Simulation summary

PBEsol gives ordered Sc0.5Al0.5N (P3m1, trigonal) a density of 3.395 g/cm³, an avg. NN distance rNN of 1.939 Å, a lattice parameter a of 3.326 Å, a lattice parameter c of 5.103 Å and a mean Sc-site bond distance (CN = 4) of 2.045 Å.
PBE gives elpasolite Cs2LiYCl6 (-2.4% axial strain in the [001] direction) a low-frequency dielectric constant of 18.8.